Calculated properties

Task: estimate the HSE06+D3 result for PdN₂F₁₄ (I4/m) (under biaxial strain of +3% in the (001) plane).
Answer: theoretical E_gap 4.7 eV